La2Au3Sn6 (Cmcm): theory against experiment

Band gap. Measurements give 0 eV (La2Zn3Ge6 type, a metal, no gap). Calculations give 0.00 eV with DFT-r2SCAN.